Simulation summary

Task: estimate the rev-vdW-DF2 result for the bond-breaking step CH3CH* → CH3* + CH* on the Al/Cu-terminated (101) slab of θ-CuAl2 (remark: the surface itself rearranges).
Answer: d_TS(C–C) of the breaking bond 2.26 angstrom, absolute value of the transition-state imaginary frequency, frozen slab 319 cm⁻¹, net Bader charge of the adsorbate at the transition state -1.47 e and change in forward activation energy on including zero-point energy -0.07 eV

Q: What does rev-vdW-DF2 give for Cp-to-CHCHCHCHCH conversion on Rh(100) (both species adsorbed)?
A: The d_TS(C–C) of the breaking bond is 2.03 angstrom, the absolute value of the transition-state imaginary frequency, frozen slab is 402 cm⁻¹, the net Bader charge of the adsorbate at the transition state is -0.33 e and the change in forward activation energy on including zero-point energy is -0.06 eV.